Calculated properties

When a (011) slab of KSrTiRuO₆ (space group No. 47) is calculated with r2SCAN, the surface energy is 1.54 J/m².